formula	case	theory	remark	standard Gibbs energy change at 25 °C [kJ/mol]
aqueous conversion of [LaF3(H2O)5] (distorted dodecahedral, singlet) to [LaF3(H2O)2] (square pyramidal, singlet)	balanced with H2O(l)	ωB97M-V/SMD//B3LYP-D4 with no outer waters	not checked against measurements	-17.0
aqueous conversion of [Ba(NO3)(H2O)8]⁺ (distorted capped square antiprismatic, singlet, ligand bound by 1 O) to [Ba(NO3)(H2O)7]⁺ (capped square antiprismatic, singlet, ligand bound by 2 O)	balanced by liquid water; ligand, in any protonation state: nitrate	PBE0-D3(BJ)/SMD//B3LYP-D4 with no outer waters	not checked against measurements	-18.7
aqueous conversion of [Ag(NH2OH)2(H2O)2]⁺ (seesaw, singlet, ligand bound by 2 amine N, protonated at O on N ×2) to [Ag(NH2OH)2(H2O)]⁺ (T-shaped, singlet, ligand bound by 2 amine N, protonated at O on N ×2)	balanced by liquid water; ligand, in any protonation state: hydroxylamine	ωB97M-V/SMD//B3LYP-D4 with 12 explicit outer waters and a learned potential's vibrations	not checked against measurements; unsure by about 10 kJ/mol	19.0
aqueous conversion of [Fe(CH3S)(H2O)5]²⁺ (octahedral, sextet, ligand bound by 1 thiol S) to [Fe(CH3S)(H2O)6]²⁺ (pentagonal bipyramidal, sextet, ligand bound by 1 thiol S)	balanced by liquid water; ligand, in any protonation state: methanethiolate	PBE0-D3(BJ)/SMD//B3LYP-D4 with no outer waters	not checked against measurements; a ligand is largely a radical, so the oxidation state is only formal	44.3
aqueous conversion of [RuO2F2(OH)]⁻ (trigonal bipyramidal, triplet) to [RuO2F2(OH)]⁻ (trigonal bipyramidal, singlet)	-	ωB97M-V/SMD//B3LYP-D4 with 12 explicit outer waters and a learned potential's vibrations	not checked against measurements; unsure by about 10 kJ/mol	32.0
aqueous conversion of [Cu(C2H7NO)(H2O)4]²⁺ (octahedral, doublet, ligand bound by 1 alcohol OH and 1 amine N, protonated at coordinated alcohol O) to [Cu(C2H7NO)(H2O)5]²⁺ (octahedral, doublet, ligand bound by 1 amine N, protonated at alcohol O)	balanced by liquid water; ligand, in any protonation state: ethanolamine	ωB97M-V/SMD//B3LYP-D4 with 12 explicit outer waters and a learned potential's vibrations	not checked against measurements; unsure by about 10 kJ/mol	18.0
aqueous conversion of [Ce(C5H7O2)(H2O)7]²⁺ (tricapped trigonal prismatic, doublet, ligand bound by 2 carbonyl O) to [Ce(C5H7O2)(H2O)6]²⁺ (square antiprismatic, doublet, ligand bound by 2 carbonyl O)	balanced by liquid water; ligand, in any protonation state: acetylacetonate	PBE0-D3(BJ)/SMD//B3LYP-D4 with no outer waters	not checked against measurements	1.0
the aqueous conversion of [Mg(C6H5O7)(H2O)3]⁻ (octahedral, singlet, ligand bound by 1 alcohol OH and 2 carboxyl O, protonated at coordinated alcohol O) to [Mg(C6H5O7)(H2O)4]⁻ (octahedral, singlet, ligand bound by 1 alcohol OH and 1 carboxyl O, protonated at coordinated alcohol O)	balanced by liquid water; ligand, in any protonation state: citrate	PBE0-D3(BJ)/SMD//B3LYP-D4 with no outer waters	not checked against measurements	20.9
aqueous conversion of [TiF3(H2O)3] (octahedral, doublet) to [TiF3(H2O)2] (trigonal bipyramidal, doublet)	balanced with H2O(l)	LC-ωPBE-D3(BJ)/SMD//B3LYP-D4 with no outer waters	not checked against measurements	12.4
the aqueous conversion of [Fe(C2H4NO2)(H2O)4]²⁺ (octahedral, sextet, ligand bound by 1 O on N and 1 carbonyl O, protonated at amide N) to [Fe(C2H5NO2)(OH)(H2O)4]²⁺ (octahedral, sextet, ligand bound by 1 carbonyl O, protonated at O on N and amide N)	balanced by liquid water; ligand, in any protonation state: acetohydroxamate	PBE0-D3(BJ)/SMD//B3LYP-D4 with no outer waters	not checked against measurements	40.7
aqueous conversion of [MoCl(OH)5]²⁻ (octahedral, triplet) to [MoOCl(OH)3]²⁻ (trigonal bipyramidal, triplet)	balanced with H2O(l)	ωB97M-V/SMD//B3LYP-D4 with no outer waters	not checked against measurements	20.4
aqueous conversion of [Ce(NH3)(OH)(H2O)6]²⁺ (distorted square antiprismatic, doublet) to [Ce(NH3)(OH)(H2O)5]²⁺ (pentagonal bipyramidal, doublet)	balanced with H2O(l)	r²SCAN-D4/SMD//B3LYP-D4 with no outer waters	not checked against measurements; Ce's f orbital was held fixed, which can move it by several kJ/mol	4.1
the aqueous conversion of [Cd(OH)3(H2O)]⁻ (distorted tetrahedral, singlet) to [Cd(OH)3]⁻ (trigonal planar, singlet)	balanced by liquid water	r²SCAN-D4/SMD//B3LYP-D4 with no outer waters	not checked against measurements	4.2
aqueous conversion of [Bi(C2H5O7P2)(OH)(H2O)4]⁻ (distorted pentagonal bipyramidal, singlet, ligand bound by 2 phosphoryl O, protonated at alcohol O and phosphoryl O) to [Bi(C2H5O7P2)(OH)(H2O)2]⁻ (octahedral, singlet, ligand bound by 1 alcohol OH and 2 phosphoryl O, protonated at coordinated alcohol O and phosphoryl O)	balanced by liquid water; ligand, in any protonation state: 1-hydroxyethane-1,1-diphosphonate	r²SCAN-D4/SMD//B3LYP-D4 with no outer waters	not checked against measurements	4.6
the aqueous conversion of [In(C5H7NO4)(H2O)3]⁺ (distorted octahedral, singlet, ligand bound by 1 amine N and 2 carboxyl O) to [In(C5H8NO4)(OH)(H2O)3]⁺ (trigonal bipyramidal, singlet, ligand bound by 1 carboxyl O, protonated at amine N)	balanced by liquid water; ligand, in any protonation state: L-glutamate	r²SCAN-D4/SMD//B3LYP-D4 with no outer waters	not checked against measurements	8.5
aqueous conversion of [Co(C2HO4)(H2O)5]⁺ (octahedral, quartet, ligand bound by 1 carboxyl O, protonated at carboxyl O) to [Co(C2HO4)(H2O)4]⁺ (octahedral, quartet, ligand bound by 2 carboxyl O, protonated at carboxyl O)	balanced by liquid water; ligand, in any protonation state: oxalate	PBE0-D3(BJ)/SMD//B3LYP-D4 with no outer waters	not checked against measurements	-11.3
aqueous conversion of [Cu(P2O7)(H2O)4]²⁻ (octahedral, doublet, ligand bound by 2 phosphoryl O) to [Cu(P2O7)(H2O)3]²⁻ (square pyramidal, doublet, ligand bound by 2 phosphoryl O)	balanced by liquid water; ligand, in any protonation state: pyrophosphate	r²SCAN-D4/SMD//B3LYP-D4 with no outer waters	not checked against measurements	16.2
aqueous conversion of [Si(C9H6NO)(OH)3] (trigonal bipyramidal, singlet, ligand bound by 1 phenolic O and 1 ring N) to [Si(C9H6NO)(OH)3] (tetrahedral, singlet, ligand bound by 1 phenolic O)	ligand, in any protonation state: 8-hydroxyquinolinate	ωB97M-V/SMD//B3LYP-D4 with no outer waters	not checked against measurements	-0.8
the aqueous conversion of [Si(C4H3O6)(OH)3]²⁻ (trigonal bipyramidal, singlet, ligand bound by 1 alcohol O and 1 carboxyl O, protonated at alcohol O) to [Si(C4H3O6)(OH)3]²⁻ (tetrahedral, singlet, ligand bound by 1 alcohol O, protonated at alcohol O)	ligand, in any protonation state: L-tartrate	r²SCAN-D4/SMD//B3LYP-D4 with no outer waters	not checked against measurements	6.6
aqueous conversion of [Co(C2H4NO2)(H2O)4]⁺ (octahedral, quartet, ligand bound by 1 O on N and 1 carbonyl O, protonated at amide N) to [Co(C2H4NO2)(H2O)3]⁺ (trigonal bipyramidal, quartet, ligand bound by 1 O on N and 1 carbonyl O, protonated at amide N)	balanced by liquid water; ligand, in any protonation state: acetohydroxamate	PBE0-D3(BJ)/SMD//B3LYP-D4 with no outer waters	not checked against measurements	5.7
aqueous conversion of [Cu(OH)(H2O)5]²⁺ (octahedral, triplet) to [Cu(OH)(H2O)4]²⁺ (square pyramidal, triplet)	balanced with H2O(l)	ωB97M-V/SMD//B3LYP-D4 with no outer waters	not checked against measurements; a ligand is largely a radical, so the oxidation state is only formal	12.4
aqueous conversion of [HfCl2(H2O)5]²⁺ (distorted pentagonal bipyramidal, singlet) to [HfCl2(H2O)6]²⁺ (dodecahedral, singlet)	balanced with H2O(l)	LC-ωPBE-D3(BJ)/SMD//B3LYP-D4 with no outer waters	not checked against measurements	2.8
the aqueous conversion of [Zn(N2H4)(H2O)5]²⁺ (octahedral, singlet, ligand bound by 1 amine N) to [Zn(N2H4)(H2O)4]²⁺ (trigonal bipyramidal, singlet, ligand bound by 1 amine N)	balanced by liquid water; ligand, in any protonation state: hydrazine	PBE0-D3(BJ)/SMD//B3LYP-D4 with no outer waters	not checked against measurements	4.7
aqueous conversion of [TiO(C2H3O2)(H2O)4]⁺ (distorted pentagonal bipyramidal, singlet, ligand bound by 2 carboxyl O) to [Ti(C2H3O2)(OH)2(H2O)2]⁺ (octahedral, singlet, ligand bound by 2 carboxyl O)	balanced by liquid water; ligand, in any protonation state: acetate	ωB97M-V/SMD//B3LYP-D4 with no outer waters	not checked against measurements	2.6